formula	symmetry	system	theory	result
Mn4AuSiC2	P-6m2	neutral Si-on-Mn antisite (site 1 of 2), 32-atom cell	PBEsol	electronic density of states near the Fermi level (within about 0.4 eV) 0.677 states/eV per atom; spin polarisation near the Fermi level -16.46 %; total spin magnetic moment of the cell 25.49 Bohr magnetons; largest on-site spin moment 2.135 Bohr magnetons
Ba3FeBi2O9	P-3m1	-	r2SCAN	electronic density of states near the Fermi level (within about 0.4 eV) 0.087 states/eV per atom; spin polarisation near the Fermi level -23.60 %; largest on-site spin moment 3.872 Bohr magnetons
LaSc5Al4	P4/mmm	(101) surface, 13.2 Å film	HISS	calculated bandgap energy 0.00 eV
Sc4CSe3	Cmmm	Y substituting for Sc (12-fold site), 1 in 16	LDA	electronic density of states near the Fermi level (within about 0.4 eV) 0.371 states/eV per atom